{"compound": "NiZr2N2", "space_group": "No. 139", "method": "r2SCAN", "crystal density [g/cm³]": 7.41, "energy above the lowest-energy combination of other phases [meV per atom]": 2, "cohesive energy [eV per atom]": 6.68, "DOS(EF) [per eV per atom]": 0.40}
{"compound": "SrTb2O4", "space_group": "No. 62", "method": "r2SCAN", "crystal density [g/cm³]": 7.53, "energy above the lowest-energy combination of other phases [meV per atom]": -5}
{"compound": "ordered Ga0.2Al0.8Sb", "space_group": "No. 160", "method": "r2SCAN+rVV10", "crystal density [g/cm³]": 4.50, "energy above the lowest-energy combination of other phases [meV per atom]": 1, "cohesive energy [eV per atom]": 3.43}
{"compound": "hexagonal tantalum disilicide", "method": "r2SCAN+rVV10", "crystal density [g/cm³]": 9.16, "energy above the lowest-energy combination of other phases [meV per atom]": -122, "cohesive energy [eV per atom]": 6.48, "DOS(EF) [per eV per atom]": 0.31, "lab value": "density = 9.1 g/cm³ (ceramic, 298 K)"}
{"compound": "Y3InO6", "space_group": "Pnnm", "method": "r2SCAN", "crystal density [g/cm³]": 6.29, "energy above the lowest-energy combination of other phases [meV per atom]": 81, "cohesive energy [eV per atom]": 6.47}
{"compound": "B-type dysprosium oxide", "method": "r2SCAN", "crystal density [g/cm³]": 9.06, "energy above the lowest-energy combination of other phases [meV per atom]": 27, "lab value": "Dy2O3 (Ia-3): density = 8.16 g/cm³"}
{"compound": "vanadium dioxide(M1)", "space_group": "No. 14", "method": "r2SCAN", "crystal density [g/cm³]": 4.72, "energy above the lowest-energy combination of other phases [meV per atom]": 15, "cohesive energy [eV per atom]": 6.07, "DOS(EF) [per eV per atom]": 0.42, "lab value": "density = 4.65 g/cm³ (monoclinic, X-ray density), cohesive energy = 5.9241 eV per atom (monoclinic, 0 K)"}
{"compound": "CuSbAs2", "space_group": "No. 31", "method": "r2SCAN", "crystal density [g/cm³]": 5.76, "energy above the lowest-energy combination of other phases [meV per atom]": 9, "cohesive energy [eV per atom]": 3.04, "DOS(EF) [per eV per atom]": 0.08}